{"formula": "tetragonal ordered InP₀.₈As₀.₂", "sg": "No. 119", "case": "(100) slab, 6.4 Å thick", "xc": "r2SCAN meta-GGA", "VBM depth below vacuum [eV]": 5.33}